Task: estimate the DFT-r2SCAN result for a neutral C interstitial in BaMg2InGa (space group I4mm) (25-atom cell, from the pure elements).
Answer: ΔEf 1.89 eV

Task: estimate the DFT-PBEsol result for a neutral V interstitial in SrHfV2O8 (space group P-3m1) (36-atom cell, from the pure elements).
Answer: ΔEf 2.15 eV

Task: estimate the PET-OMat-S+D3(BJ) (machine-learned potential) result for a neutral Li-site vacancy in CsLiTlBi (space group R3m, rhombohedral) (32-atom supercell, elemental reference states).
Answer: ΔEf 0.98 eV

Q: What does DFT-PBEsol give for a neutral Ba vacancy in Ba2Ga3Sn5 (space group P-4m2) (30-atom cell, from the pure elements)?
A: The ΔEf is 2.68 eV.